First-principles data

Cd on Si's site in α-quartz SiO2 (space group P3221) (charge +1, spin 3/2, about C1 symmetry, nucleus: Cd with 5 O at 2.02 to 2.49 Å, part of the defect, 3.08 Å from the atom with the most spin) was studied in hybrid DFT (HSE06) (remark: a lower, rearranged state exists; the isotropic part lacks core polarization), where its smallest-magnitude principal value of the ¹¹¹Cd hyperfine tensor equals 41.5 MHz, its principal component of the ¹¹¹Cd A tensor intermediate in absolute value equals 44.0 MHz and its principal component of the ¹¹¹Cd A tensor largest in absolute value equals 47.8 MHz.

Cr migration by the vacancy mechanism in Ta2C (space group P-3m1) (on Ta's site, paired with a vacancy of Ta) was studied in RPBE on r²SCAN geometries, where its m_Cr at the TS equals 0.41 μB.

Within RPBE, a single Pt adatom on clean NiAl(110) (remark: the same calculation in r2SCAN+rVV10 missed its lab check on barriers) is found to have a hopping diffusion barrier E_hop along the lowest-barrier direction of 0.451 eV.

Within RPBE//rev-vdW-DF2, the reaction N2H4* → 2 NH2* on Mo(321) precovered with 10.8 F per nm² (1.11 nm² cell) is found to have a reverse reaction barrier with respect to separately adsorbed products of 2.53 eV and a TS energy shift, covered minus clean surface, gas-referenced of 1.42 eV.

zirconium(IV) oxide (space group P21/c, monoclinic) (monoclinic baddeleyite phase, a < b < c, β = 99°, sheared on the (110) plane in the [00-1] direction, other stresses relaxed to zero) was studied in DFT (r2SCAN), where its lowest zone-center optical phonon frequency at 10.5% shear strain (negative if imaginary) equals 2.78 THz.

Within hybrid DFT (HSE06), the La_Hf-Mg_Hf associate in ferroelectric orthorhombic hafnium(IV) oxide (charge 0, spin 1/2, about C1 symmetry, nucleus: Hf with 7 O at 2.03 to 2.26 Å, 2.11 Å from the atom with the most spin) (remark: the electron may be partly the host's own; the isotropic part lacks core polarization) is found to have a principal component of A(¹⁷⁷Hf) with the smallest absolute value of -19.5 MHz, an intermediate-magnitude principal value of the ¹⁷⁷Hf hyperfine tensor of -20.2 MHz and a ¹⁷⁷Hf HFC principal value Aii (greatest in magnitude) of -22.1 MHz.

Within DD-r²SCAN, the N_O-V_Ga associate in β-gallium sesquioxide (Ga site: 4-fold O coordination, mean distance 1.84 Å, O site: 3-fold Ga coordination, mean distance 1.87 Å, net moment 1 μB (q = +1) and 2 μB (q = 0), metastable geometry for q = +1) (remark: it has rearranged away from the named sites; the same atoms are lower as another defect; one charge is never the lowest (negative U)) is found to have a donor level (+1/0) above Ev of 3.25 eV and a donor level (+1/0) below Ec of 2.29 eV.

An N atom (in H8NSi3; bonded to 3 Si) of reacted trisilylamine (split into H8NSi3 (on Cu and O) and H (on Cu)) on pristine Cu2O(111) (adsorbate coverage of 0.81 per nm²) was studied in PBEsol ΔSCF on r²SCAN+rVV10 geometries (remark: its lab check passed, but had no case like this; another termination may be more stable; the surface is metastable, as it has a lower form; other products may be lower), where its N 1s binding energy (referenced to the vacuum level of the adsorbate-free surface, calibrated to one measured line) equals 403.33 eV.